First-principles data

α-PbF2 [Pnma], gap: HSE06, wavelength: 589, thickness: 500 / PBE with spin-orbit coupling, by independent particles and with the shift to HSE06's gap, at long wavelengths / independent-particle refractive index with SOC in the long-wavelength limit 1.94 / zero-frequency IPA birefringence including spin–orbit interaction 0.019
IrTe6Br3 [R-3c], gap: HSE06, wavelength: 589, thickness: 500 / PBE with spin-orbit coupling, by independent particles and with the shift to HSE06's gap, at long wavelengths / independent-particle refractive index with SOC in the long-wavelength limit 3.44 / zero-frequency IPA birefringence including spin–orbit interaction 0.361
IrTe6Cl3 [R-3c], gap: HSE06, wavelength: 589, thickness: 500 / PBE with spin-orbit coupling, by independent particles and with the shift to HSE06's gap, at long wavelengths / independent-particle refractive index with SOC in the long-wavelength limit 3.25 / zero-frequency IPA birefringence including spin–orbit interaction 0.297
BiCuSCl2 [Cmcm], gap: HSE06, wavelength: 1550, thickness: 500 / PBE with spin-orbit coupling, by independent particles and with the shift to HSE06's gap, at long wavelengths / independent-particle refractive index with SOC in the long-wavelength limit 3.00 / zero-frequency IPA birefringence including spin–orbit interaction 0.298
LiPbBr3 [R3c], gap: HSE06, wavelength: 589, thickness: 500 / PBE with spin-orbit coupling, by independent particles and with the shift to HSE06's gap, at long wavelengths / independent-particle refractive index with SOC in the long-wavelength limit 2.20 / zero-frequency IPA birefringence including spin–orbit interaction 0.064
NaBiO2 [C2/c], gap: HSE06, wavelength: 589, thickness: 500 / PBE with spin-orbit coupling, by independent particles and with the shift to HSE06's gap, at long wavelengths / independent-particle refractive index with SOC in the long-wavelength limit 2.32 / zero-frequency IPA birefringence including spin–orbit interaction 0.188
Pb3Pa2O8 [I4/mmm], gap: HSE06, wavelength: 589, thickness: 500 / PBE with spin-orbit coupling, by independent particles and with the shift to HSE06's gap, at long wavelengths / independent-particle refractive index with SOC in the long-wavelength limit 2.47 / zero-frequency IPA birefringence including spin–orbit interaction 0.054
half-Heusler ZrRhBi, gap: HSE06, wavelength: 589, thickness: 500 / PBE with spin-orbit coupling, by independent particles and with the shift to HSE06's gap, at long wavelengths / independent-particle refractive index with SOC in the long-wavelength limit 4.10 / zero-frequency IPA birefringence including spin–orbit interaction 0.000
KY2CuS4 [Cmcm], gap: HSE06, wavelength: 589, thickness: 500 / PBE with spin-orbit coupling, by independent particles and with the shift to HSE06's gap, at long wavelengths / independent-particle refractive index with SOC in the long-wavelength limit 2.45 / zero-frequency IPA birefringence including spin–orbit interaction 0.137